Computed values

We ran PBEsol+SOC on UNi2B2C in I4/mmm (+1.5% uniaxial strain along [110]) and found that its density of states within about 0.4 eV of the Fermi level is 1.053 states/eV per atom, its largest spin moment on one atom is 0.702 μB and its largest orbital moment on one atom, in size is 0.658 μB.
We ran optB88-vdW on Co8MoWTa2 in P3m1 and found that its density of states within about 0.4 eV of the Fermi level is 1.565 states/eV per atom, its spin polarisation near the Fermi level is -8.06 % and its largest spin moment on one atom is 0.800 μB.
We ran SG4 on NiFeRh2Zr8 in P42_12 and found that its density of states within about 0.4 eV of the Fermi level is 1.221 states/eV per atom.
When AuSn3Ag12 in Fmm2 is calculated with r2SCAN (remark: doubtful: the average over energy may be far from the value at the Fermi level itself, and can even change the other way), the density of states within about 0.4 eV of the Fermi level is 0.280 states/eV per atom.